{"compound": "Zr2FeIr2CoAl2", "space_group": "P-4m2, tetragonal", "system": "+1.5% uniaxial strain along [001], other dimensions held", "method": "PET-OMat-S (machine-learned potential)", "E_strain [meV per atom]": 2.730, "σ (uniaxial, tension positive) [GPa]": 3.805}
{"compound": "Hg2SeTe", "space_group": "P-4m2, tetragonal", "method": "HSE", "remark": "doubtful: it includes the strain energy of another functional's geometry", "total-energy difference E − E(ordered I-42m) [meV per atom]": 3.620}
{"compound": "CuTi2Te4", "space_group": "C2/m, monoclinic", "method": "N12", "ΔE_f [eV per atom]": -0.55}
{"compound": "Cu7Au", "space_group": "P-6m2, hexagonal", "method": "r²SCAN", "volume per atom [Å³/atom]": 12.4}
{"compound": "Fr9Bi2Sb", "space_group": "Immm", "system": "-2.25% biaxial strain in the (010) plane, other dimensions held", "method": "GGA-PBEsol", "density of electronic states g(E) within roughly 0.4 eV on either side of the Fermi level [states/eV per atom]": 0.482, "E_strain [meV per atom]": 3.924, "average in-plane stress (tensile positive) [GPa]": -0.581}
{"compound": "Cu2GeO3", "space_group": "Imm2", "method": "MACE-MPA-0 (machine-learned potential)", "lowest zone-centre optic mode frequency (negative when imaginary) [cm-1]": -42.96}
{"compound": "NiCu15", "space_group": "P-6m2, hexagonal", "method": "r²SCAN", "density [g cm⁻³]": 9.229, "mean distance to the closest neighbouring atom [Å]": 2.515, "cell parameter a [Å]": 5.041, "c-axis length [Å]": 8.273, "average of the 12 shortest interatomic distances from the Ni site [Å]": 2.519}
{"compound": "Ti4WIn3", "space_group": "P4/mmm, tetragonal", "method": "GGA-PBEsol", "density of electronic states g(E) within roughly 0.2 eV on either side of the Fermi level [states/eV per atom]": 0.815}